First-principles data

Crystal & Symmetry & System & Functional & Remark & Result & measured \\
\hline
Pd4Al3Ge & R3 & - & GGA-PBEsol & - & volume 14.4 Å³/atom & - \\
ZrAs2 & Pnma & (010)-oriented surface, d_slab = 3.6 Å & GGA-PBEsol & doubtful: it includes the strain energy of another functional's geometry & surface energy 1.15 J/m2 & - \\
Ru2Pt & R32 & - & MS2 & - & density of states within about 0.4 eV of the Fermi level 1.118 states/eV per atom & - \\
L11 CoPt & R-3m & (10-10) surface, 6.2 Å film & GGA-PBE & - & density of states within about 0.2 eV of the Fermi level 1.304 states/eV per atom; spin polarisation near the Fermi level -66.80 %; largest spin moment on one atom 1.978 μB & - \\
Ga6PSb5 & P1 & neutral antimony-site vacancy (V_Sb) (site 3 of 5), vs. pure elements, 24 atoms/cell & DFT-LDA & - & defect formation energy 2.37 eV & - \\
LiNi2Sn & Fm-3m & (110)-oriented surface, d_slab = 10.6 Å & r²SCAN & - & work function 4.13 eV & - \\
ordered Sn0.5Ge0.5N & Ima2 & (010)-oriented surface, d_slab = 7.8 Å & MACE-MPA-0 (machine-learned potential) & - & surface energy 0.72 J/m2 & - \\
fluorite CdF2 & Fm-3m & (111) surface, 9.5 Å film & GGA-PBE & - & electron affinity 5.22 eV & CdF2 (fluorite, Fm-3m): electron affinity 4 eV (single crystal, photoemission yield) \\